Zn0.9375Mg0.0625S0.5625Se0.4375/MgS0.4375Se0.5625 on GaAs(001)
functional: HSE06 + SOC
conduction band offset E_c(MgS₀.₄₃₇₅Se₀.₅₆₂₅) − E_c(Zn₀.₉₃₇₅Mg₀.₀₆₂₅S₀.₅₆₂₅Se₀.₄₃₇₅): 0.374 eV
valence band offset E_v(Zn₀.₉₃₇₅Mg₀.₀₆₂₅S₀.₅₆₂₅Se₀.₄₃₇₅) − E_v(MgS₀.₄₃₇₅Se₀.₅₆₂₅): 0.665 eV
calculated bandgap of Zn₀.₉₃₇₅Mg₀.₀₆₂₅S₀.₅₆₂₅Se₀.₄₃₇₅: 2.685 eV
calculated bandgap of MgS₀.₄₃₇₅Se₀.₅₆₂₅: 3.724 eV

AlAs₁₋ₓPₓ (x = 0.375)/InₓAl₁₋ₓP (x = 0.5625) interface on GaAs(001)
functional: HSE06 + SOC
conduction band offset E_c(In₀.₅₆₂₅Al₀.₄₃₇₅P) − E_c(AlAs₀.₆₂₅P₀.₃₇₅): 0.257 eV
valence band offset E_v(AlAs₀.₆₂₅P₀.₃₇₅) − E_v(In₀.₅₆₂₅Al₀.₄₃₇₅P): 0.012 eV
calculated bandgap of AlAs₀.₆₂₅P₀.₃₇₅: 1.935 eV
calculated bandgap of In₀.₅₆₂₅Al₀.₄₃₇₅P: 2.203 eV

In₀.₁₈₇₅Al₀.₈₁₂₅As₀.₃₁₂₅Sb₀.₆₈₇₅/InₓGa₁₋ₓAs (x = 0.5) interface on In₀.₇₅Ga₀.₂₅As(001)
functional: HSE06 + SOC
conduction band offset E_c(In₀.₅Ga₀.₅As) − E_c(In₀.₁₈₇₅Al₀.₈₁₂₅As₀.₃₁₂₅Sb₀.₆₈₇₅): -1.088 eV
valence band offset E_v(In₀.₁₈₇₅Al₀.₈₁₂₅As₀.₃₁₂₅Sb₀.₆₈₇₅) − E_v(In₀.₅Ga₀.₅As): 0.160 eV
calculated bandgap of In₀.₁₈₇₅Al₀.₈₁₂₅As₀.₃₁₂₅Sb₀.₆₈₇₅: 1.396 eV
calculated bandgap of In₀.₅Ga₀.₅As: 0.468 eV

gallium antimonide/InAs₀.₀₆₂₅P₀.₄₃₇₅Sb₀.₅ interface on GaSb(001)
functional: HSE06 + SOC
conduction band offset E_c(InAs₀.₀₆₂₅P₀.₄₃₇₅Sb₀.₅) − E_c(GaSb): -0.409 eV
valence band offset E_v(GaSb) − E_v(InAs₀.₀₆₂₅P₀.₄₃₇₅Sb₀.₅): 0.244 eV
calculated bandgap of GaSb: 0.589 eV
calculated bandgap of InAs₀.₀₆₂₅P₀.₄₃₇₅Sb₀.₅: 0.425 eV

GaP₁₋ₓSbₓ (x = 0.5)/magnesium selenide interface on InP(110)
functional: HSE06 + SOC
remark: this method failed a lab check: barrier for electrons
conduction band offset E_c(MgSe) − E_c(GaP₀.₅Sb₀.₅): 0.403 eV

β-Al₀.₂₅In₀.₂₅Ga₁.₅O₃/β-AlGaO₃ interface on β-Ga₂O₃(001)
functional: a dielectric-dependent hybrid + SOC
conduction band offset E_c(β-AlGaO₃) − E_c(β-Al₀.₂₅In₀.₂₅Ga₁.₅O₃): 0.866 eV
calculated bandgap of β-Al₀.₂₅In₀.₂₅Ga₁.₅O₃: 5.036 eV
calculated bandgap of β-AlGaO₃: 6.044 eV

germanium/AlₓGa₁₋ₓAs (x = 0.0625) interface on GaAs(110)
functional: HSE06 + SOC
remark: this method failed a lab check: barrier for electrons
conduction band offset E_c(Al₀.₀₆₂₅Ga₀.₉₃₇₅As) − E_c(Ge): 0.038 eV

Hg₀.₂₅Mg₀.₇₅S₀.₆₈₇₅Te₀.₃₁₂₅/InAs₀.₃₇₅P₀.₃₇₅Sb₀.₂₅ interface on InAs(110)
functional: HSE06 + SOC
remark: this method failed a lab check: barrier for electrons
conduction band offset E_c(InAs₀.₃₇₅P₀.₃₇₅Sb₀.₂₅) − E_c(Hg₀.₂₅Mg₀.₇₅S₀.₆₈₇₅Te₀.₃₁₂₅): -0.535 eV

In₀.₅₆₂₅Ga₀.₄₃₇₅P₀.₂₅Sb₀.₇₅/gallium antimonide interface on GaSb(001)
functional: HSE06 + SOC
conduction band offset E_c(GaSb) − E_c(In₀.₅₆₂₅Ga₀.₄₃₇₅P₀.₂₅Sb₀.₇₅): 0.290 eV
valence band offset E_v(In₀.₅₆₂₅Ga₀.₄₃₇₅P₀.₂₅Sb₀.₇₅) − E_v(GaSb): -0.065 eV
calculated bandgap of In₀.₅₆₂₅Ga₀.₄₃₇₅P₀.₂₅Sb₀.₇₅: 0.365 eV
calculated bandgap of GaSb: 0.589 eV

Si₁₋ₓGeₓ (x = 0.625)/Si₁₋ₓGeₓ (x = 0.8125) interface on Ge(001)
functional: HSE06 + SOC
conduction band offset E_c(Si₀.₁₈₇₅Ge₀.₈₁₂₅) − E_c(Si₀.₃₇₅Ge₀.₆₂₅): 0.208 eV
valence band offset E_v(Si₀.₃₇₅Ge₀.₆₂₅) − E_v(Si₀.₁₈₇₅Ge₀.₈₁₂₅): -0.103 eV
calculated bandgap of Si₀.₃₇₅Ge₀.₆₂₅: 0.719 eV
calculated bandgap of Si₀.₁₈₇₅Ge₀.₈₁₂₅: 0.824 eV

Si₁₋ₓGeₓ (x = 0.15625)/Si₁₋ₓGeₓ (x = 0.8125) interface on Si₀.₅Ge₀.₅(001)
functional: HSE06 + SOC
conduction band offset E_c(Si₀.₁₈₇₅Ge₀.₈₁₂₅) − E_c(Si₀.₈₄₃₇₅Ge₀.₁₅₆₂₅): 0.482 eV
valence band offset E_v(Si₀.₈₄₃₇₅Ge₀.₁₅₆₂₅) − E_v(Si₀.₁₈₇₅Ge₀.₈₁₂₅): -0.519 eV
calculated bandgap of Si₀.₈₄₃₇₅Ge₀.₁₅₆₂₅: 0.849 eV
calculated bandgap of Si₀.₁₈₇₅Ge₀.₈₁₂₅: 0.812 eV

AlₓGa₁₋ₓAs (x = 0.9375)/In₀.₃₇₅Ga₀.₆₂₅As₀.₃₁₂₅P₀.₆₈₇₅ interface on GaAs(001)
functional: HSE06 + SOC
conduction band offset E_c(In₀.₃₇₅Ga₀.₆₂₅As₀.₃₁₂₅P₀.₆₈₇₅) − E_c(Al₀.₉₃₇₅Ga₀.₀₆₂₅As): -0.101 eV
valence band offset E_v(Al₀.₉₃₇₅Ga₀.₀₆₂₅As) − E_v(In₀.₃₇₅Ga₀.₆₂₅As₀.₃₁₂₅P₀.₆₈₇₅): -0.256 eV
calculated bandgap of Al₀.₉₃₇₅Ga₀.₀₆₂₅As: 1.968 eV
calculated bandgap of In₀.₃₇₅Ga₀.₆₂₅As₀.₃₁₂₅P₀.₆₈₇₅: 1.611 eV

lead hafnate/yttrium scandate interface on PrScO₃(001)
functional: a dielectric-dependent hybrid + SOC
remark: this method failed a lab check: barrier for electrons
conduction band offset E_c(YScO₃) − E_c(PbHfO₃): 2.146 eV

AlAs₁₋ₓPₓ (x = 0.625)/GaAs₁₋ₓPₓ (x = 0.4375) interface on GaAs(001)
functional: HSE06 + SOC
conduction band offset E_c(GaAs₀.₅₆₂₅P₀.₄₃₇₅) − E_c(AlAs₀.₃₇₅P₀.₆₂₅): 0.425 eV
valence band offset E_v(AlAs₀.₃₇₅P₀.₆₂₅) − E_v(GaAs₀.₅₆₂₅P₀.₄₃₇₅): -0.649 eV
calculated bandgap of AlAs₀.₃₇₅P₀.₆₂₅: 1.895 eV
calculated bandgap of GaAs₀.₅₆₂₅P₀.₄₃₇₅: 1.672 eV

In₀.₁₈₇₅Ga₀.₈₁₂₅As₀.₅P₀.₅/AlₓGa₁₋ₓAs (x = 0.9375) interface on GaAs(001)
functional: HSE06 + SOC
conduction band offset E_c(Al₀.₉₃₇₅Ga₀.₀₆₂₅As) − E_c(In₀.₁₈₇₅Ga₀.₈₁₂₅As₀.₅P₀.₅): 0.036 eV
valence band offset E_v(In₀.₁₈₇₅Ga₀.₈₁₂₅As₀.₅P₀.₅) − E_v(Al₀.₉₃₇₅Ga₀.₀₆₂₅As): 0.338 eV
calculated bandgap of In₀.₁₈₇₅Ga₀.₈₁₂₅As₀.₅P₀.₅: 1.594 eV
calculated bandgap of Al₀.₉₃₇₅Ga₀.₀₆₂₅As: 1.968 eV

calcium hafnate/BaₓPb₁₋ₓSnO₃ (x = 0.5) interface on CaHfO₃(001)
functional: a dielectric-dependent hybrid + SOC
remark: this method failed a lab check: barrier for electrons
conduction band offset E_c(Ba₀.₅Pb₀.₅SnO₃) − E_c(CaHfO₃): -3.002 eV

InₓAl₁₋ₓAs (x = 0.6875)/GaP₁₋ₓSbₓ (x = 0.875) interface on AlP₀.₁₈₇₅Sb₀.₈₁₂₅(001)
functional: HSE06 + SOC
conduction band offset E_c(GaP₀.₁₂₅Sb₀.₈₇₅) − E_c(In₀.₆₈₇₅Al₀.₃₁₂₅As): 0.441 eV
valence band offset E_v(In₀.₆₈₇₅Al₀.₃₁₂₅As) − E_v(GaP₀.₁₂₅Sb₀.₈₇₅): -0.629 eV
calculated bandgap of In₀.₆₈₇₅Al₀.₃₁₂₅As: 0.848 eV
calculated bandgap of GaP₀.₁₂₅Sb₀.₈₇₅: 0.660 eV

AlₓGa₁₋ₓSb (x = 0.25)/AlAs₁₋ₓSbₓ (x = 0.6875) interface on GaSb(001)
functional: HSE06 + SOC
conduction band offset E_c(AlAs₀.₃₁₂₅Sb₀.₆₈₇₅) − E_c(Al₀.₂₅Ga₀.₇₅Sb): 0.061 eV
valence band offset E_v(Al₀.₂₅Ga₀.₇₅Sb) − E_v(AlAs₀.₃₁₂₅Sb₀.₆₈₇₅): 0.427 eV
calculated bandgap of Al₀.₂₅Ga₀.₇₅Sb: 0.880 eV
calculated bandgap of AlAs₀.₃₁₂₅Sb₀.₆₈₇₅: 1.368 eV

InAs₁₋ₓPₓ (x = 0.3125)/InₓGa₁₋ₓAs (x = 0.9375) interface on InAs₀.₆₈₇₅P₀.₃₁₂₅(110)
functional: HSE06 + SOC
conduction band offset E_c(In₀.₉₃₇₅Ga₀.₀₆₂₅As) − E_c(InAs₀.₆₈₇₅P₀.₃₁₂₅): -0.120 eV
valence band offset E_v(InAs₀.₆₈₇₅P₀.₃₁₂₅) − E_v(In₀.₉₃₇₅Ga₀.₀₆₂₅As): -0.147 eV
calculated bandgap of InAs₀.₆₈₇₅P₀.₃₁₂₅: 0.606 eV
calculated bandgap of In₀.₉₃₇₅Ga₀.₀₆₂₅As: 0.339 eV

InAs₁₋ₓPₓ (x = 0.5625)/InAs₁₋ₓPₓ (x = 0.9375) interface on InP(001)
functional: HSE06 + SOC
conduction band offset E_c(InAs₀.₀₆₂₅P₀.₉₃₇₅) − E_c(InAs₀.₄₃₇₅P₀.₅₆₂₅): 0.175 eV
valence band offset E_v(InAs₀.₄₃₇₅P₀.₅₆₂₅) − E_v(InAs₀.₀₆₂₅P₀.₉₃₇₅): 0.238 eV
calculated bandgap of InAs₀.₄₃₇₅P₀.₅₆₂₅: 0.896 eV
calculated bandgap of InAs₀.₀₆₂₅P₀.₉₃₇₅: 1.309 eV

aluminum nitride/gallium nitride interface on Al₀.₆₈₇₅Ga₀.₃₁₂₅N(0001)
functional: HSE06 + SOC
conduction band offset E_c(GaN) − E_c(AlN): -1.387 eV
calculated bandgap of AlN: 5.461 eV
calculated bandgap of GaN: 3.303 eV
experiment: the interface of GaN with AlN: conduction band offset 2 eV (AlN's edge is the higher, ECR MBE film, in situ XPS)

Ge/GaAs0.4375P0.5625 on Ge(110)
functional: HSE06 + SOC
remark: this method failed a lab check: barrier for electrons
conduction band offset E_c(GaAs₀.₄₃₇₅P₀.₅₆₂₅) − E_c(Ge): 0.197 eV

Zn0.25Cd0.75S0.8125Se0.1875/Zn0.25Mg0.75S0.75Te0.25 on InP(001)
functional: HSE06 + SOC
conduction band offset E_c(Zn₀.₂₅Mg₀.₇₅S₀.₇₅Te₀.₂₅) − E_c(Zn₀.₂₅Cd₀.₇₅S₀.₈₁₂₅Se₀.₁₈₇₅): 0.915 eV
valence band offset E_v(Zn₀.₂₅Cd₀.₇₅S₀.₈₁₂₅Se₀.₁₈₇₅) − E_v(Zn₀.₂₅Mg₀.₇₅S₀.₇₅Te₀.₂₅): -0.225 eV
calculated bandgap of Zn₀.₂₅Cd₀.₇₅S₀.₈₁₂₅Se₀.₁₈₇₅: 2.033 eV
calculated bandgap of Zn₀.₂₅Mg₀.₇₅S₀.₇₅Te₀.₂₅: 2.723 eV

gallium arsenide/AlAs₁₋ₓSbₓ (x = 0.1875) interface on GaAs(110)
functional: HSE06 + SOC
conduction band offset E_c(AlAs₀.₈₁₂₅Sb₀.₁₈₇₅) − E_c(GaAs): -0.055 eV
valence band offset E_v(GaAs) − E_v(AlAs₀.₈₁₂₅Sb₀.₁₈₇₅): 0.153 eV
calculated bandgap of GaAs: 1.304 eV
calculated bandgap of AlAs₀.₈₁₂₅Sb₀.₁₈₇₅: 1.402 eV

AlAs₁₋ₓPₓ (x = 0.75)/AlAs₁₋ₓPₓ (x = 0.4375) interface on GaP(001)
functional: HSE06 + SOC
conduction band offset E_c(AlAs₀.₅₆₂₅P₀.₄₃₇₅) − E_c(AlAs₀.₂₅P₀.₇₅): 0.052 eV
valence band offset E_v(AlAs₀.₂₅P₀.₇₅) − E_v(AlAs₀.₅₆₂₅P₀.₄₃₇₅): -0.222 eV
calculated bandgap of AlAs₀.₂₅P₀.₇₅: 1.975 eV
calculated bandgap of AlAs₀.₅₆₂₅P₀.₄₃₇₅: 1.806 eV

Al₀.₈₁₂₅Ga₀.₁₈₇₅As₀.₄₃₇₅P₀.₅₆₂₅/gallium phosphide interface on GaP(110)
functional: HSE06 + SOC
conduction band offset E_c(GaP) − E_c(Al₀.₈₁₂₅Ga₀.₁₈₇₅As₀.₄₃₇₅P₀.₅₆₂₅): 0.528 eV
valence band offset E_v(Al₀.₈₁₂₅Ga₀.₁₈₇₅As₀.₄₃₇₅P₀.₅₆₂₅) − E_v(GaP): -0.088 eV
calculated bandgap of Al₀.₈₁₂₅Ga₀.₁₈₇₅As₀.₄₃₇₅P₀.₅₆₂₅: 1.778 eV
calculated bandgap of GaP: 2.218 eV

In₀.₅Ga₀.₅As₀.₅₆₂₅Sb₀.₄₃₇₅/indium arsenide interface on GaSb(001)
functional: HSE06 + SOC
conduction band offset E_c(InAs) − E_c(In₀.₅Ga₀.₅As₀.₅₆₂₅Sb₀.₄₃₇₅): -0.316 eV
valence band offset E_v(In₀.₅Ga₀.₅As₀.₅₆₂₅Sb₀.₄₃₇₅) − E_v(InAs): 0.338 eV
calculated bandgap of In₀.₅Ga₀.₅As₀.₅₆₂₅Sb₀.₄₃₇₅: 0.241 eV
calculated bandgap of InAs: 0.263 eV

In₀.₆₈₇₅Al₀.₃₁₂₅As₀.₄₃₇₅P₀.₅₆₂₅/InₓGa₁₋ₓP (x = 0.8125) interface on In₀.₈₁₂₅Ga₀.₁₈₇₅P(001)
functional: HSE06 + SOC
conduction band offset E_c(In₀.₈₁₂₅Ga₀.₁₈₇₅P) − E_c(In₀.₆₈₇₅Al₀.₃₁₂₅As₀.₄₃₇₅P₀.₅₆₂₅): -0.163 eV
valence band offset E_v(In₀.₆₈₇₅Al₀.₃₁₂₅As₀.₄₃₇₅P₀.₅₆₂₅) − E_v(In₀.₈₁₂₅Ga₀.₁₈₇₅P): 0.097 eV
calculated bandgap of In₀.₆₈₇₅Al₀.₃₁₂₅As₀.₄₃₇₅P₀.₅₆₂₅: 1.593 eV
calculated bandgap of In₀.₈₁₂₅Ga₀.₁₈₇₅P: 1.527 eV

La0.5Bi0.5Ga0.25Sc0.75O3/Sr0.5Pb0.5HfO3 on La0.5Bi0.5Ga0.25Sc0.75O3(001)
functional: a dielectric-dependent hybrid + SOC
remark: this method failed a lab check: barrier for electrons
conduction band offset E_c(Sr₀.₅Pb₀.₅HfO₃) − E_c(La₀.₅Bi₀.₅Ga₀.₂₅Sc₀.₇₅O₃): 0.020 eV

CdS₁₋ₓSeₓ (x = 0.125)/magnesium selenide interface on InP(001)
functional: HSE06 + SOC
conduction band offset E_c(MgSe) − E_c(CdS₀.₈₇₅Se₀.₁₂₅): 1.242 eV
valence band offset E_v(CdS₀.₈₇₅Se₀.₁₂₅) − E_v(MgSe): 0.313 eV
calculated bandgap of CdS₀.₈₇₅Se₀.₁₂₅: 1.969 eV
calculated bandgap of MgSe: 3.524 eV

indium arsenide/In₀.₇₅Al₀.₁₂₅Ga₀.₁₂₅As interface on InAs(001)
functional: HSE06 + SOC
conduction band offset E_c(In₀.₇₅Al₀.₁₂₅Ga₀.₁₂₅As) − E_c(InAs): 0.145 eV
valence band offset E_v(InAs) − E_v(In₀.₇₅Al₀.₁₂₅Ga₀.₁₂₅As): -0.006 eV
calculated bandgap of InAs: 0.300 eV
calculated bandgap of In₀.₇₅Al₀.₁₂₅Ga₀.₁₂₅As: 0.439 eV

LaAlₓSc₁₋ₓO₃ (x = 0.75)/SrHfₓGe₁₋ₓO₃ (x = 0.25) interface on LaAl₀.₇₅Sc₀.₂₅O₃(001)
functional: a dielectric-dependent hybrid + SOC
remark: this method failed a lab check: barrier for electrons
conduction band offset E_c(SrHf₀.₂₅Ge₀.₇₅O₃) − E_c(LaAl₀.₇₅Sc₀.₂₅O₃): -1.353 eV